Simulation summary

[r²SCAN] Nb3Sr2Li2O10 (102) surface (space group I4/mmm): surface energy = 1.10 J/m2
[r2SCAN+rVV10] MgRbBr3 (30-31) surface (space group P63/mmc): surface energy = 0.23 J/m2
[r²SCAN] Zn3Ni2Si (311) surface (space group Fd-3m), without spin polarization: surface energy = 1.60 J/m2
[r²SCAN] Ti2Ge (112) surface (space group I4/mcm): surface energy = 1.96 J/m2
[r²SCAN] Ti2NbPd (space group Fm-3m), (111) surface: surface energy = 2.23 J/m2
[r2SCAN+rVV10] PdAs2F12 (01-2) surface (space group P-1): surface energy = 0.26 J/m2
[r²SCAN] Zn3Hf2 (010) surface (space group Cmcm): surface energy = 1.79 J/m2
[r²SCAN] SnMg2 (21-31) surface (space group P-62m): surface energy = 0.63 J/m2
[r2SCAN+D4] P4O3S6 (space group P21/m), (12-1) surface: surface energy = 0.14 J/m2
[r²SCAN] Ga3K2 (001) surface (space group I4/mmm), another termination (remark: may be polar): surface energy = 0.42 J/m2
[r2SCAN+rVV10] tetragonal BiLaOS2 (001) surface: surface energy = 0.29 J/m2
[r²SCAN] Ga2SiTe (space group I-42d), (101) surface: surface energy = 0.72 J/m2